Simulation summary

DFT-PBEsol predicts that rhombohedral Sc5Hf3N8 in R-3m has a magnetic moment of 0.0 Bohr magnetons per atom.